First-principles data

Within GGA-PBEsol, Co3NiFe8 (Pm-3m, cubic) is found to have a density of 7.253 g/cm3, a mean nearest-neighbor separation of 2.329 Å, a cell length a of 5.385 Å and an average Fe-site bond length (4 nearest neighbors) of 2.332 Å.